First-principles data

## Al2Ba3P4 (space group C2/c)
r2SCAN with spin–orbit coupling results
spin splitting of the valence band: 0.00 meV
spin-splitting parameter α of the valence band: 0.00 eV Å
conduction-band spin splitting: 0.00 meV
spin-splitting strength α in the conduction band: 0.00 eV Å